1. a free-standing (001) film of 8 cation layers cut from tetragonal (P42/nmc) HfO2, indexed on a 3.6 × 3.6 × 5.2 Å cell, in-plane lattice relaxed, with areas as cut, bare: HSE06 on r2SCAN+rVV10 geometries (remark: not checked against measurements) polymorph energy of the bulk from which the slab was cut, measured from the monoclinic (P21/c) bulk 154.7 meV per cation
2. substrate-free ZrO2 film 4 cation layers thick, cut parallel to the (001) plane of the antipolar Pbca crystal, indexed on a 10.1 × 5.3 × 5.1 Å cell, bare: r2SCAN on r2SCAN+rVV10 geometries (remark: not checked against measurements) polymorph energy of the bulk from which the slab was cut, measured from the monoclinic (P21/c) bulk 39.8 meV per cation
3. unsupported 8-cation-layer (111) slab cleaved from ferroelectric o-Hf0.5Zr0.5O2 (Pca21), polar axis c, Hf and Zr in alternate planes, bare: r2SCAN+rVV10 (remark: not checked against measurements) polymorph energy of the bulk from which the slab was cut, measured from the monoclinic (P21/c) bulk 38.7 meV per cation, vacuum level offset ΔE_vac (positive polar face minus negative polar face) -3.11 eV